Te diffusion along the Σ5 (310)[001] symmetric tilt grain boundary in fcc Rh by RPBE (remark: the same calculation in r2SCAN missed its lab check; may depend on the cell's width) => Arrhenius activation energy for diffusion along [001], including any point-defect formation term 1.55 eV, change in diffusion activation energy from bulk to boundary (direction of lowest activation energy) -1.36 eV, difference between grain-boundary and bulk activation energies plus segregation energy (lowest-barrier direction) -2.32 eV
F diffusion along the fcc Cu Σ3[1-10](111) STGB by GGA-PBEsol (remark: the same calculation in r2SCAN missed its lab check) => Arrhenius activation energy for diffusion along [1-10], including any point-defect formation term 1.18 eV, Arrhenius activation energy for diffusion along [11-2], including any point-defect formation term 1.18 eV, change in diffusion activation energy from bulk to boundary (direction of lowest activation energy) -0.03 eV, difference between grain-boundary and bulk activation energies plus segregation energy (lowest-barrier direction) -0.03 eV
Zn diffusion along the Σ13 (31-40)[0001] symmetric tilt grain boundary in hcp Ru by r²SCAN (remark: this method missed its lab check) => Arrhenius activation energy for diffusion along [0001], including any point-defect formation term 2.86 eV, Arrhenius activation energy for diffusion along [5-720], including any point-defect formation term 2.82 eV, change in diffusion activation energy from bulk to boundary (direction of lowest activation energy) -1.89 eV, difference between grain-boundary and bulk activation energies plus segregation energy (lowest-barrier direction) -2.65 eV
intergranular diffusion of silicon along the Σ3(111)[1-10] symmetrical tilt boundary of bcc molybdenum by GGA-PBEsol (remark: the same calculation in r2SCAN missed its lab check) => Arrhenius activation energy for diffusion along [1-10], including any point-defect formation term 1.97 eV, Arrhenius activation energy for diffusion along [11-2], including any point-defect formation term 1.97 eV, change in diffusion activation energy from bulk to boundary (direction of lowest activation energy) -2.10 eV, difference between grain-boundary and bulk activation energies plus segregation energy (lowest-barrier direction) -2.91 eV